Simulation summary

W2MoS3Se3 in Cm / PBE+D3(BJ) / mean layer spacing 6.232 Å
hexagonal tungsten phosphide (WP) in P-6m2, (11-20) slab, 6.4 Å thick / revPBE (remark: doubtful: it includes the strain energy of another functional's geometry) / surface energy per unit area 2.21 J/m2